DFT results

HSE gives C3H3O3N2Br in P21/m a computed Eg^dir of 4.13 eV and a computed band gap with SOC of 4.13 eV.